We ran r2SCAN-L on Sc2BiSb (space group P6_3/mmc) (remark: doubtful: it includes the strain energy of another functional's geometry) and found that its energy difference ΔE with respect to the P3m1 arrangement having 25% dissimilar-atom pairs is -7.135 meV per atom.